DFT results

Hf3N5Ti2 in R-3m by PET-OMat-S (machine-learned potential) => volume 10.9 Å^3/atom